According to r2SCANh, CeRuC$_{2}$ in Amm2 has a calculated bandgap energy of 0.00 eV. At the DFT-HSE06 level, Ag$_{2}$SiSe$_{3}$ in C2/m shows a calculated bandgap energy of 1.66 eV. At the DFT-HSE06 level, Pa2N2Te in P-3m1 shows a calculated bandgap energy of 0.00 eV. According to DD-r2SCANH with spin-orbit coupling, Bi$_{2}$AcO$_{4}$I in P4/mmm has a calculated bandgap energy of 1.96 eV. At the r2SCAN+rVV10 level, Cs$_{2}$Cu(SH)S in P2$_{1}$/m shows a calculated bandgap energy of 1.65 eV. According to DD-r2SCANH with spin-orbit coupling, Ca$_{3}$InP$_{3}$ in Pnma has a calculated bandgap energy of 1.89 eV. According to DFT-PBEsol, ScIr$_{2}$Si$_{2}$ in I4/mmm has a calculated bandgap energy of 0.00 eV. According to DFT-r2SCAN, L12 La$_{3}$In in Pm-3m has a calculated bandgap energy of 0.00 eV. In the lab, La3In (Pm-3m) shows a band gap of 0 eV (a metal, no gap). At the r2SCAN+rVV10 level, HgCdO2 in P63/mmc shows a calculated bandgap energy of 0.87 eV. According to DFT-PBE, PtBe in Pm-3m has a calculated bandgap energy of 0.00 eV. At the DFT-HSE06 level, KScCl$_{2}$F$_{2}$ in P4/mmm shows a calculated bandgap energy of 6.10 eV. According to DFT-HSE06, zircon-type LuVO$_{4}$ in I4$_{1}$/amd has a calculated bandgap energy of 4.48 eV. In the lab, it shows a band gap of 3.8 eV (single crystal). At the DD-r2SCANH with spin-orbit coupling level, LiTlO$_{2}$ in R-3m shows a calculated bandgap energy of 2.63 eV. According to DFT-r2SCAN, LaLuAg$_{2}$ in Fm-3m has a calculated bandgap energy of 0.00 eV. According to HSE06+D3, K$_{2}$Mg(CO$_{3}$)$_{2}$ in R-3m has a calculated bandgap energy of 6.25 eV. At the DFT-PBEsol level, La$_{3}$Au$_{4}$Ge$_{4}$ in Immm shows a calculated bandgap energy of 0.00 eV. According to r2SCAN+rVV10, TlInCl2 in Fm-3m has a calculated bandgap energy of 1.77 eV. At the DFT-HSE06 level, Cs$_{2}$PdBr$_{4}$ in P4/mmm shows a calculated bandgap energy of 2.82 eV. At the DFT-HSE06 level, SrBi$_{2}$O$_{6}$ in P-31m shows a calculated bandgap energy of 2.77 eV. Measurements on it find an optical gap of 2.0 eV (diffuse reflectance). According to DFT-HSE06, Tl$_{3}$SbS$_{4}$ in I-43m has a calculated bandgap energy of 1.87 eV. According to DFT-HSE06, Zr$_{2}$N$_{2}$Se in P6$_{3}$/mmc has a calculated bandgap energy of 1.16 eV. At the r2SCAN+rVV10 level, hcp Cd in P6$_{3}$/mmc shows a calculated bandgap energy of 0.00 eV. As measured, Cd (P63/mmc) has a band gap of 0 eV (a metal, no gap). According to DFT-r2SCAN, Li$_{3}$MgAlTe$_{2}$S$_{2}$ in Pnma has a calculated bandgap energy of 2.71 eV. At the r2SCAN+rVV10 level, BaAu2SnS4 in I222 shows a calculated bandgap energy of 0.99 eV.